DFT results

| Crystal | System | Functional | Remark | μ<sub>cell</sub>(after adsorption) − μ<sub>cell</sub>(before adsorption), positive for the positive end outward [e Å] | ZPE correction to E<sub>ads</sub> [eV] | Entropy change on adsorption (harmonic approximation, 250 °C, 1 bar) [J/(mol K)] |
|---|---|---|---|---|---|---|
| amorphous SiO2 with 4.1 OH per nm², carrying the product of O-H* + Ru(EtCp)(dmpd) → O-Ru(EtCp)* + Hdmpd | H2 adsorbed, surface cell area 1.45 nm² | r²SCAN+rVV10 | one patch of a glass that a learned potential made; the precursor's own reaction is doubtful; the slab has a lower form | 0.12 | 0.15 | -121 |